Calculated properties

r2SCAN predicts that Pt2Ru3O7 (Cmc21) has a density of 9.78 g/cm³, an energy above competing phases of 114 meV/atom, a cohesive energy of 5.04 eV/atom and a states at Fermi level of 0.52 per eV per atom.
r²SCAN+rVV10 predicts that As2S3 (R3c) (no spin) has a density of 3.17 g/cm³ and a cohesive energy of 3.22 eV/atom. When As2S3 (monoclinic, P21/c) is measured, the density is 3.43 g/cm³. When As2S3 (phase not stated) is measured, the cohesive energy is 3.32 eV per atom (heats of formation).